Simulation summary

| Formula | Symmetry | Case | Functional | Result |
|---|---|---|---|---|
| AgPtSbS3 | P212121 | - | r²SCAN | ε∞ (r2SCAN) 12.67 |
| LiNaTe | #62 | (101) facet | r2SCAN+rVV10 | E_surf 0.47 J m⁻² |